First-principles data

With r²SCAN, we obtain for a (010) film of Ag2Cu2TeO6 (about 9 Å thick, orientation given in the ordered crystal's axes, with zinc in place of the outermost copper) a VBM depth below vacuum of 4.78 eV.
Calculations on the (10-10) facet of MgCd2Se3 in P-3m1, trigonal (thickness t = 10.3 Å) with HSEsol yield a VBM depth below vacuum of 5.40 eV.
Calculations on a neutral S monovacancy (VS) (site 2 of 3) in a sheet of ZnPS3 (calculated in a cell of 30 atoms) with HISS (remark: doubtful) yield a VBM depth below vacuum of 7.44 eV.
Calculations on a sheet of CrGaSe3 in Cmc21, orthorhombic (thickness 1 layer) with r2SCAN+rVV10 yield a VBM depth below vacuum of 5.92 eV.
With r²SCAN, we obtain for the (001) facet of RbBeI3 in C2/m, monoclinic (thickness t = 12.0 Å) a VBM depth below vacuum of 6.02 eV.
Calculations on the (11-20) facet of bismuth indate (BiInO3) in R3c, rhombohedral (thickness t = 8.8 Å) with r²SCAN yield a VBM depth below vacuum of 6.17 eV.
Calculations on the (11-20) facet of KScS2 in R-3m, rhombohedral (thickness t = 7.6 Å) with LDA yield a VBM depth below vacuum of 4.83 eV.
Calculations on the (001) facet of gadolinium indate (GdInO3) in Pnma, orthorhombic (thickness t = 8.3 Å) with HSE yield a VBM depth below vacuum of 6.71 eV.
With TASK, we obtain for the (110) facet of molybdenum dioxide (MoO2) in Fm-3m, cubic (thickness t = 8.7 Å) a VBM depth below vacuum of 3.70 eV.
With HSE, we obtain for the (010) facet of SrNi2ZnF8 in Cmmm, orthorhombic (thickness t = 10.5 Å) a VBM depth below vacuum of 8.13 eV.
With HSE06+D3(BJ), we obtain for a sheet of Hf2Zr3Se7Te3 in Cm, monoclinic (thickness 1 layer) a VBM depth below vacuum of 5.29 eV.
With GGA-PBEsol, we obtain for P substituting for O (site 1 of 3) in a sheet of AsO2 (1 in 16) (remark: doubtful) a VBM depth below vacuum of 7.13 eV.